Fe$_4$Pt$_4$Ni(100) surface in I4/mmm, No. 139 (slab thickness = 12.1 Å) was studied in PBEsol, where its surface energy equals 2.53 J/m2.